DFT results

Within HSE, H-decorated C_Si near the interface of SiO₂ on Si(001), interface model 3 (3.6 Å from interface 1 on the Si side) (remark: one site in one model; not checked against measurements) is found to have a binding energy (positive if bound) relative to interstitial H 8.3 Å into the Si (Fermi level at the VBM of Si) of 0.72 eV, a binding energy (positive if bound) relative to interstitial H 8.3 Å into the Si (Fermi level at mid-gap of Si) of 1.28 eV and a binding energy (positive if bound) relative to interstitial H 8.3 Å into the Si (Fermi level at the CBM of Si) of 1.38 eV.